Calculations on PdCa3Ba (#221) with r²SCAN yield a heat of formation of -0.32 eV/atom.
Calculations on C28H34N4O2 (#2) with HSE yield a calculated band gap of 2.56 eV.
With r²SCAN, we obtain for Y2AgAu2 (P4/mbm) a bulk modulus K of 88 GPa.
Calculations on Fr2AgAlI6 (Fm-3m) with r²SCAN+rVV10 yield a me* of 0.16 m_0.